Computed values

BEEF-vdW on rev-vdW-DF2 geometries run on bare Ni(111) substrate, ordered monolayer of the carboxylic acid C7HF5O2 (R-COOH → RCOO* + ½ H2, R = pentafluorophenyl), areal density 2.75 nm⁻², 1-molecule supercell (remark: not checked against measurements; uncertain by about 0.2 μB) finished: adsorbate-induced shift in the spin moment of the FM slab = 0.1 μB per molecule
BEEF-vdW on rev-vdW-DF2 geometries run on bare Co(0001) substrate, ordered monolayer of the phosphonic acid C18H39O3P (R-PO(OH)2 → RPO3H* + ½ H2, R = octadecyl), areal density 4.76 nm⁻², 1-molecule supercell (remark: not checked against measurements; uncertain by about 0.2 μB) finished: adsorbate-induced shift in the spin moment of the FM slab = 0.0 μB per molecule